DFT results

Ge3Si (space group R-3m) was studied in GGA-PBEsol, where its a-axis lattice constant equals 3.965 Å, its c-axis lattice parameter equals 38.82 Å, its ρ equals 4.636 g/cc, its mean nearest-neighbour (NN) spacing equals 2.420 Å, its shortest center-to-vertex distance in the Ge coordination polyhedron equals 2.404 Å and its maximum distance from Ge to its first-shell neighbors equals 2.449 Å.